a device simulation on DFT inputs predicts that triclinic Cd2B2O5 (P-1) (wavelength: 248, thickness: 2000, diameter: 80, bias: 5, gap: HSE06, bands: semilocal, electron mobility: 100) (remark: with an input set by hand) has an electron drift mobility in the photodiode of 100.0 cm² V⁻¹ s⁻¹. AMSET (on r2SCAN's bands) predicts that orthorhombic LaGaSnO5 (Pbam) (wavelength: 193, thickness: 1200, diameter: 40, bias: 3, gap: HSE06, bands: semilocal) has an electron drift mobility in the photodiode of 108.9 cm² V⁻¹ s⁻¹ and a μp in the photodiode of 4.0 cm² V⁻¹ s⁻¹.